DFT results

monoclinic hafnium dioxide, Hfᵢ, total spin moment of 0 μB in the +4 charge state and 1 μB in the +3 charge state by DFT-HSE06 (remark: an unsure charge correction; such barriers missed their lab check, and real ones can be far lower) → Marcus capture barrier (electron capture at charge +4) 0.79 eV
gallium(III) nitride (GaN), Ru_Ga, total spin moment of 0 μB in the +1 charge state and 1 μB in the 0 charge state by DD-r2SCAN (remark: such barriers missed their lab check, and real ones can be far lower) → Marcus capture barrier (electron capture at charge +1) 0.07 eV, classical capture barrier from the configuration-coordinate curves (hole capture at charge 0) 1.51 eV, Marcus capture barrier (hole capture at charge 0) 1.30 eV